Calculated properties

Formula	Case	Theory	Remark	Result
substrate-free Hf0.5Zr0.5O2 film 6 cation layers thick, cut parallel to the (010) plane of the monoclinic P21/c crystal	ordering: alternating Hf/Zr planes, surface substitution: O → NH, 1 per face per cell, cell area: 27 Å²	LDA on r2SCAN+rVV10 geometries	not checked against measurements; sensitive to the arrangement of H	magnitude of the difference between its faces' vacuum levels 0.02 eV
Kr–Cd pair (neutral atoms, isolated)	pair potential normalized to the Coulomb repulsion of the bare nuclei, lowest electronic state obtained	scalar-relativistic r2SCAN	not checked against measurements	screening function (3.5 Å apart) 5.65e-06
gaseous GeMe3Br⁺	doublet, cation of: bromotrimethylgermane	ωB97X-D3(BJ)	-	highest Hirshfeld spin population on one methyl ligand 0.63; Hirshfeld spin population on the Br atom 0.14
self-supporting (011)-cut sheet of orthorhombic HfO2 (polar space group Pmn2_1, No. 31) made up of 5 layers of cations	indexed with a = 3.4 Å, b = 5.1 Å, c = 3.8 Å, 1 × (adsorbed F⁻ on the P+ face, F_O on the P− face) per 43 Å² cell	r2SCAN+rVV10	not checked against measurements; it may have no barrier to the lower form; only metastable	spacing between cation layers 1 and 2 (counted from the polarization's positive face) 3.010 Å; spacing between cation layers 2 and 3 (counted from the polarization's positive face) 3.040 Å; spacing between cation layers 3 and 4 (counted from the polarization's positive face) 3.048 Å; spacing between cation layers 4 and 5 (counted from the polarization's positive face) 3.046 Å